{"formula": "(010) orthorhombic ordered NiGe0.5Si0.5 surface", "sg": "Pmc21, no. 26", "case": "slab thickness = 5.6 Å", "xc": "PBEsol", "γ_surf [J/m^2]": 2.19}
{"formula": "(0001) β-Ge3N4 surface", "case": "slab thickness = 6.2 Å", "xc": "PBE", "γ_surf [J/m^2]": 1.85}